Formula	System	Method	Stretched Co-N bond length in the TS geometry (bond breaking) [Å]	abs(ν_imag) at the TS, rigid slab [cm^-1]	Bader charge on the adsorbate in the transition state (net) [e]	ZPVE correction to the forward barrier height [eV]
the reaction Co(CH3CH(CH3)NCHCNCH(CH3)CH3)(iPr-dad)* → Co(iPr-dad)* + CH3CH(CH3)NCHCNCH(CH3)CH3* on Co/Si-terminated CoSi2(110)	iPr-dad: 1,4-diisopropyl-1,4-diazabutadiene	rev-vdW-DF2	2.30	55	-2.74	-0.14